Simulation summary

With r2SCAN, we obtain for InBAs2 (R3m) a density ρ of 5.496 g/cm3, an average nearest-neighbor distance ⟨d_NN⟩ of 2.232 Å, a lattice constant a of 3.841 Å, a cell length c of 19.54 Å and an average distance from the As site to its first coordination shell of 2.242 Å.
With PBE, we obtain for Li5In3O4 (C2/m) a density ρ of 4.023 g/cm3, an average nearest-neighbor distance ⟨d_NN⟩ of 1.985 Å, a lattice constant a of 10.32 Å, a cell parameter along the b axis of 6.451 Å, a cell length c of 6.193 Å and an interaxial angle β in the conventional cell of 117.4 deg.
With PBEsol, we obtain for TaBiMg2N4 (I-4m2) a density ρ of 8.549 g/cm3, an average nearest-neighbor distance ⟨d_NN⟩ of 2.192 Å, a lattice constant a of 4.498 Å, a cell length c of 9.494 Å and a mean bond length between the Ta site and its 6 nearest neighbours of 2.195 Å.
Calculations on antiperovskite SnCa3O (Pm-3m) ((001) plane strained biaxially by -1.5%) with PBE yield a density ρ of 3.819 g/cm3, an average nearest-neighbor distance ⟨d_NN⟩ of 2.592 Å, a shortest bond length from O to its first coordination sphere of 2.383 Å, a longest center-to-vertex distance in the O coordination polyhedron of 2.441 Å and a strain component in the direction normal to (001) of 0.892 %.
Calculations on TaTiBa2O6 (P4/mmm) with PBE yield a density ρ of 7.274 g/cm3, an average nearest-neighbor distance ⟨d_NN⟩ of 2.190 Å, a lattice constant a of 4.085 Å, a cell length c of 8.201 Å and a mean bond length between the Ti site and its 6 nearest neighbours of 2.056 Å.
With PBEsol, we obtain for Sb3Ga3N4As2 (P3m1) a density ρ of 5.836 g/cm3, an average nearest-neighbor distance ⟨d_NN⟩ of 2.183 Å, a lattice constant a of 3.528 Å, a cell length c of 20.59 Å and an average distance from the Sb site to its first coordination shell of 2.350 Å.
With PBEsol, we obtain for TaTiC2 (P63mc) a density ρ of 8.736 g/cm3, an average nearest-neighbor distance ⟨d_NN⟩ of 2.074 Å, a lattice constant a of 3.609 Å, a cell length c of 8.523 Å and a mean bond length between the Ta site and its 4 nearest neighbours of 2.111 Å.
Calculations on AlInP2 (Ima2) with PBE yield a density ρ of 3.603 g/cm3, an average nearest-neighbor distance ⟨d_NN⟩ of 2.431 Å, a lattice constant a of 8.098 Å, a cell parameter along the b axis of 8.104 Å and a cell length c of 11.45 Å.